Computed values

With r2SCAN+rVV10, we obtain for a single Ru adatom on one layer of pseudomorphic Cu on Pt(111) (remark: functionals disagree on its spin; the added element's arrangement is assumed) a hcp−fcc hollow-site energy difference of -0.104 eV.